Simulation summary

At the PBEsol level, trigonal RbAg3TeSe (space group P3m1, No. 156) shows an elastic constant C13 of 9.70 GPa, an elastic constant C33 of 10.91 GPa, an elastic constant C44 of 11.22 GPa, a Poisson's ratio (Hill average) of 0.248, a longitudinal speed of sound in a polycrystal of 2.127 km/s and a transverse speed of sound in a polycrystal of 1.231 km/s. At the r2SCAN level, MoGe (space group P4/nmm) shows an elastic constant C13 of 141.5 GPa, an elastic constant C33 of 302.3 GPa, an elastic constant C44 of 162.8 GPa, a Poisson's ratio (Hill average) of 0.233, a longitudinal speed of sound in a polycrystal of 6.343 km/s and a transverse speed of sound in a polycrystal of 3.742 km/s. According to PBEsol, trigonal Mg4SnZnO6 (space group P-3m1, No. 164) has an elastic constant C13 of 80.25 GPa, an elastic constant C33 of 321.8 GPa, an elastic constant C44 of 46.80 GPa, a median energy of the optical transitions of 3.542 eV, a Poisson's ratio (Hill average) of 0.297 and a longitudinal speed of sound in a polycrystal of 6.954 km/s. According to r2SCAN, hexagonal AgCuNi2O4 (space group P-6m2, No. 187) has an elastic constant C13 of 118.2 GPa, an elastic constant C33 of 468.3 GPa, an elastic constant C44 of 18.19 GPa, a largest spin moment on one atom of 1.051 μB, a Poisson's ratio (Hill average) of 0.411 and a longitudinal speed of sound in a polycrystal of 5.584 km/s.